Computed values

Task: estimate the PBE result for trigonal InZnNiP [P3m1].
Answer: density of states within about 0.2 eV of the Fermi level 0.403 states/eV per atom and mean Fermi velocity 7.026 10⁵ m/s

Task: estimate the PBEsol result for monoclinic Nb2Zr2HfN5 [Cm] (uniaxial strain ε = -3% along [010]).
Answer: lattice constant a 10.63 Å, lattice constant b 3.061 Å, lattice constant c 7.875 Å, density 9.264 g/cm³, mean distance to the nearest neighbour 2.187 Å and shortest distance from Hf to its first shell of neighbours 2.154 Å